Computed values

Ta4N5 (I4/m), oxygen interstitial, O absorbed from O2 gas into its preferred site, coordinated to 3 Ta and 4 N; r²SCAN+rVV10 on rescaled r²SCAN geometries (remark: not checked against measurements); energy of solution ΔE_sol (ZPE not included) 0.48 eV; ΔE_sol (with r2SCAN ZPE correction) 0.55 eV